DFT results

1. 4H-CSi (#186), vacancy on C's site, 4H polytype, quasi-cubic (k) C site, charge +2, no free-carrier scattering, 1e20 defects/cm³: PBEsol (partly with r2SCAN force constants) + T-matrix and Boltzmann transport (remark: the same calculation in r2SCAN missed its lab check on dopants that give free carriers; the defect's scattering is probably a little low; from a small supercell, whose images affect the defect strongly; a lower structure may have been missed; this charge state may not be the stable one) mean phonon-defect scattering rate (2 THz) 0.60 ns⁻¹, mean phonon-defect scattering rate (3 THz) 4.3 ns⁻¹, mean phonon-defect scattering rate (4 THz) 37 ns⁻¹, mean phonon-defect scattering rate (6 THz) 180 ns⁻¹, mean phonon-defect scattering rate (8 THz) 120 ns⁻¹, mean phonon-defect scattering rate (12 THz) 110 ns⁻¹